{"compound": "low-density a-InGaZnO4 model with ρ = 4.75 g·cm⁻³", "system": "Zn atom (bonded to 4 O at 1.89 to 1.96 Å), no defects, quench #5", "method": "r²SCAN", "remark": "such values missed their lab check; a learned potential made the glass", "C_Q (e²qQ/h) of ⁶⁷Zn [MHz]": 9.8, "asymmetry ηQ of the quadrupole coupling tensor": 0.42}